Computed values

Si$_{3}$Ge$_{2}$Sn (100) (space group I$\bar{4}$m2, no. 119), slab thickness 8.0 Å, H-passivated | PBEsol | ionization potential (IP): 4.32 eV
HfTi2GeO8 (space group Immm), (010) surface, 9.7 Å film | BEEF-vdW | ionization potential (IP): 7.55 eV
TlCoBiCl$_{6}$ (11$\bar{2}$0) (space group P312, no. 149), 13.4 Å thick layer | HISS | ionization potential (IP): 8.02 eV
Cd$_{2}$OS (110) (space group Cmc2$_{1}$, no. 36), 3.5 Å thick layer | HSE06 | ionization potential (IP): 6.57 eV
CuPS (space group Pnma), (010) surface, 7.1 Å film | HSE06 | ionization potential (IP): 5.53 eV
Ca$_{2}$MgO$_{3}$ (001) (space group Immm, no. 71), 19.5 Å thick layer | r2SCAN | ionization potential (IP): 3.45 eV
yttrium(III) oxide, (001)-cut slab, ~13 Å thick, outermost Y replaced by Gd | v2-sregTM | ionization potential (IP): 3.91 eV
Ba$_{2}$HfO$_{4}$ (001) (space group I4/mmm, no. 139), 6.7 Å thick layer | r2SCAN | ionization potential (IP): 3.76 eV
CaLa$_{2}$ZrO$_{6}$ (11$\bar{2}$0) (space group R$\bar{3}$, no. 148), 8.9 Å thick layer | HSE06 | ionization potential (IP): 6.13 eV
BaHfSe$_{3}$ (010) (space group Cmcm, no. 63), 10.7 Å thick layer | HSE06 | ionization potential (IP): 4.94 eV
zinc diarsenide (001) (space group P4$_{3}$2$_{1}$2, no. 96), 9.7 Å thick layer | PBEsol | ionization potential (IP): 4.71 eV
wurtzite-derived Mg$_{2}$SbN$_{3}$ (100), 10.3 Å thick layer | HSE12 | ionization potential (IP): 5.83 eV
C$_{3}$N$_{2}$H$_{4}$I (space group C2/m, no. 12), freestanding sheet, 1L nanosheet | HSEsol | ionization potential (IP): 6.22 eV
TlCdSb, (010)-cut slab, ~10 Å thick, outermost Tl replaced by Na | vdW-DF-C09 | ionization potential (IP): 3.94 eV
cadmium(II) selenide (101) (space group P4$_{2}$/mnm, no. 136), 11.2 Å thick layer | r2SCAN | ionization potential (IP): 6.02 eV; vs measured: CdSe (wurtzite, P63mc): ionisation energy = 6.62 eV (photothreshold)
ordered AlP$_{0.5}$As$_{0.5}$ (100) (space group Pca2$_{1}$, no. 29), 6.8 Å thick layer | HSE06 | ionization potential (IP): 6.16 eV
CdSbO$_{2}$Cl (010) (space group P2$_{1}$/m, no. 11), 8.0 Å thick layer | PBEsol | ionization potential (IP): 6.07 eV
YAgSe$_{2}$ (11$\bar{2}$0) (space group P$\bar{3}$m1, no. 164), 12.1 Å thick layer | r2SCAN+D3(BJ)-ATM | ionization potential (IP): 5.42 eV
Cs2SnCl6 (space group P-3m1), (10-10) surface, 6.2 Å film | HISS | ionization potential (IP): 7.74 eV
cesium tribromocuprate(II) (space group I4/mmm, no. 139), (100)-oriented surface, 11.0 Å thick layer | r2SCAN | ionization potential (IP): 6.02 eV
SrGaP (space group Pnma), (010) surface, 9.1 Å film | HISS+SOC | ionization potential (IP): 3.36 eV
barium hafnium sulfide (10$\bar{1}$0) (space group R$\bar{3}$c, no. 167), 8.1 Å thick layer | HSE06 | ionization potential (IP): 6.67 eV
HgZnTe2 (space group I-42d), (110) surface, 6.7 Å film | r2SCAN | ionization potential (IP): 5.31 eV
Sr$_{3}$In$_{2}$P$_{4}$ (001) (space group Pnnm, no. 58), 6.4 Å thick layer | HSE06 | ionization potential (IP): 4.18 eV
RbAuS$_{2}$ (101) (space group P4/mbm, no. 127), 14.5 Å thick layer | HSE12s | ionization potential (IP): 4.78 eV
Sr$_{2}$BiI, (11$\bar{2}$0)-cut slab, slab thickness of about 10 Å, surface indexed in the ordered cell | PBEsol | ionization potential (IP): 3.69 eV
nickel(II) selenite (100) (space group Pnma, no. 62), 5.8 Å thick layer | PBEsol (remark: not the ground state) | ionization potential (IP): 6.16 eV
ordered Mg$_{0.25}$Cd$_{0.75}$Se$_{0.25}$Te$_{0.75}$ (11$\bar{2}$0) (space group P3m1, no. 156), 6.8 Å thick layer | LDA | ionization potential (IP): 5.73 eV
TaS$_{2}$H (space group R3m, no. 160), freestanding sheet, N = 4 layers | rev-vdW-DF2 (remark: doubtful) | ionization potential (IP): 6.39 eV
Bi$_{3}$SbS$_{6}$, (110)-cut slab, thickness ≈ 8 Å, indices referred to the ordered cell, Te substituted for the outermost S | HSEsol | ionization potential (IP): 5.35 eV
palladium(IV) fluoride (100) (space group Fdd2, no. 43), 6.9 Å thick layer | r2SCAN | ionization potential (IP): 9.01 eV
Zn$_{3}$SSe$_{2}$ (010) (space group Cc, no. 9), 17.6 Å thick layer | r2SCAN+D3(BJ)+SOC | ionization potential (IP): 5.97 eV